GaEt3 adsorbed on hydroxylated rutile SnO2(110), with 4.7 terminal OH and 4.7 bridging OH per nm², coverage 0.78 × 10¹⁴ cm⁻², molecular state; HSE06-D3//r2SCAN+rVV10 (remark: not checked against measurements; the gap nearly closes, so it's sensitive to the cell and method; depends on the slab's thickness; at best metastable, as a reacted form is lower in r2SCAN+rVV10); E_ads (negative for stable adsorption): -1.08 eV
Be-doped rock-salt MgO (2 Be replacing Mg in 16 formula units), Cm (No. 8), one SQS, σ_ij = 0; r2SCAN+rVV10 (remark: not checked against measurements); normalized projection of the VBM onto O atoms: 0.97; normalised weight w_O at the conduction band edge: 0.50; normalised weight w_Mg at the conduction band edge: 0.39; normalised weight w_Be at the conduction band edge: 0.11
HfO2:Sc (12.5 cat%) in the monoclinic P21/c phase with compensating V_O on 3.12% of sites, lattice-matched to the polar phase's (001) plane under -2% biaxial strain, own minimum-energy orientation, cation disorder from a single Hf28Sc4O62 SQS; r2SCAN (remark: not checked against measurements); short lattice constant of the pseudocubic cell: 4.940 Å; pseudocubic lattice parameter b_pc, with a_pc ≤ b_pc ≤ c_pc: 5.116 Å; largest of the three pseudocubic cell lengths: 5.369 Å
wurtzite-structure AlN containing 4.17 at.% boron and 4.17 at.% lutetium relative to total cations, fully relaxed Al44B2Lu2N48 supercell, one special quasi-random structure; r2SCAN+rVV10 (remark: this method missed its lab check); high-frequency dielectric constant perpendicular to the c axis: 4.36; ε_∞,∥: 4.52
hydroxylated m-ZrO2(-111) with 4.5 × 10¹⁴ bridging OH/cm², tricarbonyl(trimethylenemethane)ruthenium adsorbed on a full inhibitor layer of butanethiol (bound by BuSH + OH* → C4H9S* + H2O; 3.0 per nm²), 1.33 nm² supercell; transition-state theory on rev-vdW-DF2//r2SCAN+rVV10 (remark: not checked against measurements; with estimated vibrations); k_B T² d ln k_des/dT for molecular desorption at 250 °C: 0.52 eV; lg(k_des/s⁻¹), molecular desorption, T = 150 °C: 11.4; lg(k_des/s⁻¹), molecular desorption, T = 250 °C: 12.6
gaseous 4-CF3C6H4NH2, name: 4-(trifluoromethyl)aniline; ωB97M-V without VV10//ωB97X-D3(BJ); net dipole moment: 4.60 D; electronic contribution to the mean static polarizability: 14.3 Å^3
amorphous Si3N4 with 4.3 NH2 and 4.3 NH per nm², reaction N-H* + MoO2Cl2 → N-MoO2Cl* + HCl at a full inhibitor layer of benzotriazole (bound by benzotriazole + NH2* → C6H4N3* + NH3; 3.4 per nm²), 1.16 nm² cell; rev-vdW-DF2//r2SCAN+rVV10 (remark: not checked against measurements; a higher saddle may lie on the way; an unconfirmed saddle; its edge-sharing tetrahedra may be unusually reactive; one patch of a glass that a learned potential made; the slab has a lower form); transition-state level, with the zero of energy at the separated reactants: 1.11 eV; barrier height measured from the adsorbed state: 1.69 eV
decomposition of chemisorbed or physisorbed AlH2F to surface-bound AlHF and H on Al/Ni-terminated NiAl(110); r2SCAN+rVV10//rev-vdW-DF2 (remark: this method puts whole depositions too far uphill); ΔE_rxn (species adsorbed separately): -0.22 eV